Simulation summary

Calculations on cubic Nb<sub>3</sub>Rh intermetallic [Fm-3m, No. 225] with hybrid DFT (HSE06) yield a density of electronic states g(E) within roughly 0.2 eV on either side of the Fermi level of 0.435 states/eV per atom.

With hybrid DFT (HSE06), we obtain for ScZr3 [Pmm2] (remark: doubtful: the average over energy may be far from the value at the Fermi level itself, and can even change the other way) a density of electronic states g(E) within roughly 0.2 eV on either side of the Fermi level of 0.595 states/eV per atom and an average v<sub>F</sub> of 3.640 10⁵ m/s.